InBiSe₂ (101̄0) surface (R3̄m, #166), 8.5 Å film by r²SCAN -> conduction band minimum below the vacuum level 3.91 eV
Ga₃Al₃N₄P₂ (P3m1, #156), C-on-N substitution (site 3 of 4), 1 in 12 by optPBE-vdW -> N(E) within ~0.4 eV of E_F 0.060 states/eV per atom
Mg₂Hg₃Zn₂Te₇ (P1, #1), In-on-Zn substitution (site 1 of 2), 1 in 4 by HSE -> theoretical widest DOS gap near the Fermi level E_F 0.960 eV, theoretical energy of the lowest unoccupied state relative to the highest occupied state 0.000 eV
Mg₂ScPd (Cmcm, #63), Ta-on-Sc substitution, 1 in 6 by r²SCAN -> ΔE_sub 2.25 eV
RhCoAl2 (Fm-3m), Fe substituting for Co, 1 in 8 by mBEEF -> N(E) within ~0.4 eV of E_F 0.296 states/eV per atom
Mg3La3Au2In (P-62m), (10-10) surface, 19.6 Å film by r²SCAN -> theoretical electronic band gap 0.00 eV
Na₄In₃RhSe₈ (R3̄m, #166) by r²SCAN -> electron effective mass 0.42 m₀
CaPtZn3, (110) film, about 10 Å thick ({112} on the underlying tetragonal axes), with La for the outermost Ca by HSE -> N(E) within ~0.2 eV of E_F 0.401 states/eV per atom
Ti₄MoN₄ (I4/m, #87) by GGA-PBEsol -> elastic stiffness constant C33 582.9 GPa, elastic stiffness constant C44 146.8 GPa, ν_VRH 0.234, v_L (polycrystal) 9.112 km/s, speed of sound (shear waves, polycrystal) 5.370 km/s, θ_D from elastic constants 817.0 K
NiCuAl (001) surface (Cmcm, #63), 3.8 Å film by LDA -> work function φ 4.86 eV
Li2O (P42/mnm), (001) surface, 9.2 Å film by GW (G₀W₀@PBEsol) -> theoretical minimum direct band gap 5.422 eV
CdI₂ (P3̄m1, #164), two-dimensional structure, 2 layers by r2SCAN+D3(BJ) -> VBM depth below vacuum 6.62 eV
LuCoH₃ (Cmcm, #63), neutral H vacancy (4-fold site), 30-atom cell, from the pure elements by HSE (remark: doubtful: it includes the strain energy of another functional's geometry) -> E_form 1.01 eV
Mo3W (Fm-3m) by RPA@r2SCAN -> formation enthalpy 0.00 eV per atom
LaYAg₂ (Fm3̄m, #225), Li-on-Ag substitution, 1 in 16 by GGA-PBEsol -> ΔE_sub 0.70 eV
Rh₄NiZnIn₂ (P4/mmm, #123), Au-on-Zn substitution, 1 in 4 by GGA-PBEsol -> N(E) within ~0.4 eV of E_F 0.797 states/eV per atom, DOS spin polarization near E_F -33.99 %, total magnetic moment per cell 7.707 Bohr magnetons, maximum site-projected spin moment 0.894 Bohr magnetons